DFT results

DFT (PBEsol) run on orthorhombic LuNbO₄ (lutetium niobate) (No. 65) finished: mass density = 7.239 g/cm^3, average nearest-neighbor distance = 2.010 angstrom, a-axis lattice constant = 6.829 angstrom, cell length b = 7.000 angstrom, c-axis lattice parameter = 3.185 angstrom, avg. NN distance at the Lu site (6 neighbors) = 2.191 angstrom